## Cs₂SBr₃I₃ (No. 160)
SevenNet-l3i5+D3(BJ) (machine-learned potential) results
shear modulus (Hill average): 3.03 GPa
Young's modulus (Hill average): 8.31 GPa
elastic constant C11: 16.10 GPa
elastic constant C12: 9.14 GPa
elastic constant C13: 7.26 GPa
elastic constant C33: 16.45 GPa

## Mo₄S₄Se₃Te (No. 6)
GFN1-xTB (tight binding) results
remark: doubtful: it relaxed to a cell whose proportions differ from the given one's by over 8%
shear modulus (Hill average): 20.17 GPa
Young's modulus (Hill average): 53.87 GPa
Poisson's ratio (Hill average): 0.336